Simulation summary

Compound & System & Theory & Remark & Thermodynamically stable charge state with E_F at the valence band maximum of amorphous In3GaZn2O8 [e] & Stable defect charge for the Fermi level at the bottom of the conduction band of amorphous In3GaZn2O8 [e] \\
\hline
interstitial Cu near the interface of amorphous HfO2 on amorphous In3GaZn2O8 & 0.5 Å into the amorphous In3GaZn2O8 from interface 2, bonded to 4 O + 1 Zn at charge +3, bonded to 2 O + 1 Zn at charge +1 & TASK & one site in one model; shallow levels aren't counted; includes a wider rearrangement of the stack & 3 & 1 \\
N on O's site near the interface of amorphous Al2O3 on amorphous In3GaZn2O8 & 6.9 Å into the amorphous In3GaZn2O8 from interface 1, at a site bonded to 1 Ga + 1 In + 2 Zn & HSE06 & one site in one model; shallow levels aren't counted; includes a wider rearrangement of the stack; a more oxidized form may be more stable & 5 & -1 \\